ScZrPd4Ga2 [No. 187] by DFT-r2SCAN => length of lattice vector a 4.283 Å, lattice constant c 8.565 Å
Sc4Os7Ge6 [No. 229], Ta_Sc, 1-in-8 replacement by MACE-MPA-0 (machine-learned potential) => energy of substitution 0.9 eV